Calculated properties

DFT-r2SCAN run on half-Heusler ZrIrSb finished: largest coupling of a shear thickness vibration = 0.4 %, largest transverse coefficient e31,f of a clamped film = 0.29 C/m², largest harvesting figure e31,f²/ε = 0.4 GPa
DFT-r2SCAN run on half-Heusler ZrPdPb finished: largest coupling of a shear thickness vibration = 0.0 %, largest transverse coefficient e31,f of a clamped film = 0.04 C/m², largest harvesting figure e31,f²/ε = 0.0 GPa
DFT-r2SCAN run on LiZnSb [F-43m] finished: largest coupling of a shear thickness vibration = 7.5 %, largest transverse coefficient e31,f of a clamped film = 0.70 C/m², largest harvesting figure e31,f²/ε = 3.0 GPa